crystal & case & method & remark & surface energy (mean of both faces) [J/m2] & energy relative to the bulk monoclinic (P21/c) phase [meV per cation] \\
\hline
a free-standing (111) film of 8 cation layers cut from cubic P-43m HfO2 & bare, held to its symmetry & one-shot HSE06 on r2SCAN+rVV10 orbitals and geometries & not checked against measurements; keeps its phase only while its symmetry is held & 1.12 & 378.8 \\